First-principles data

* Cu2BaTl2Se5 (space group P2221): HSEsol calculated E_gap 0.44 eV
* CuTe2Cl (space group P21/c): HSE06 hybrid DFT calculated E_gap 1.23 eV [experimental value: optical gap = 1.2 eV (single crystal, 298 K, spectral reflectance)]